DFT results

- MeSO3H adsorbed on hydroxylated monoclinic HfO2(-111), with 2.3 terminal OH and 2.3 bridging OH per nm², coverage 0.76 per nm², intact: r²SCAN+rVV10 (remark: at best metastable, as a reacted form is lower in r2SCAN+rVV10) shortest interfacial O-Hf bond, adsorbate O to substrate Hf 2.39 Å, shortest H···acceptor distance in an O-H···O hydrogen bond from the adsorbate 2.08 Å, largest change in S-O bond length on adsorption -0.043 Å, largest change in O-H bond length on adsorption 0.023 Å, largest change in S-C bond length on adsorption -0.019 Å